According to HSE06 on r2SCAN geometries, heavily selenium-doped BP (F-43m, 1.3×10²¹ dopant atoms/cm³ on 3.12% of the phosphorus sites) (periodically doped with neutral impurities, r2SCAN cell parameters from before doping, excluding SOC) (remark: this method missed its lab check) has an electron optical mass (pristine host, rigid-band model, same carrier concentration) of 0.410 mₑ and an unscreened intraband plasma energy ħω_p of the dopant-free host with the Fermi level rigidly shifted to the same electron density of 2.12 eV.
According to TASK on r2SCAN geometries, Si3Ge (P-4m2) with Sb on 1.04% of the Si sites (3.8×10²⁰ cm⁻³) (ordered alloy, periodic array of neutral dopants, site beside 2 Si and 2 Ge, at the undoped r2SCAN lattice, site symmetry mm2, no spin-orbit coupling) (remark: the same calculation in HSE06 missed its lab check; another form is close in energy, and other methods may prefer it; the sampled k-points may miss some valleys) has an optical effective mass for the same electron doping modelled by a uniform neutralising background instead of dopants of 0.431 mₑ and an unscreened Drude plasma energy with the dopants replaced by jellium at the same free-electron density of 1.10 eV.